Calculated properties

At the r2SCAN+rVV10 level, LuBiCl6 (C2) shows a density ρ of 4.18 g cm⁻³, a ΔE vs. competing phases of 8 meV/atom and a cohesive energy of the solid of 3.79 eV per atom.
According to DFT (r2SCAN), Pr2MgPtO6 (P21/c) has a density ρ of 8.03 g cm⁻³ and a ΔE vs. competing phases of -60 meV/atom.
At the r2SCAN+U level, monoclinic MnScTiO$_4$ (C2/c, monoclinic) shows a density ρ of 4.19 g cm⁻³ and a ΔE vs. competing phases of 22 meV/atom.
At the DFT (r2SCAN) level, orthorhombic ZrGeTe (Pnma, orthorhombic) shows a density ρ of 7.35 g cm⁻³, a ΔE vs. competing phases of 84 meV/atom, a cohesive energy of the solid of 4.76 eV per atom and a density of states at the Fermi level of 0.12 per eV per atom. As measured, ZrGeTe (tetragonal, P4/nmm) has a density of 7.51 g/cm³ (directly measured, not X-ray).
According to r2SCAN+rVV10, cubic Ni$_3$TaSe$_4$ (P$\bar{4}$3m, cubic) has a density ρ of 6.84 g cm⁻³, a cohesive energy of the solid of 4.71 eV per atom and a density of states at the Fermi level of 0.32 per eV per atom.
At the DFT (r2SCAN) level, trigonal Ti$_4$Mn$_6$NiSi (P$\bar{3}$m1, trigonal) shows a density ρ of 5.88 g cm⁻³, a ΔE vs. competing phases of 39 meV/atom, a cohesive energy of the solid of 4.23 eV per atom and a density of states at the Fermi level of 0.52 per eV per atom.
According to DFT (r2SCAN), hexagonal Tm$_2$PdGe$_3$ (P6/mmm, hexagonal) has a density ρ of 9.23 g cm⁻³, a ΔE vs. competing phases of 28 meV/atom and a density of states at the Fermi level of 0.35 per eV per atom.
According to DFT (r2SCAN), orthorhombic TaVO$_4$ (Cmmm, orthorhombic) has a density ρ of 7.40 g cm⁻³, a ΔE vs. competing phases of 46 meV/atom and a cohesive energy of the solid of 6.90 eV per atom.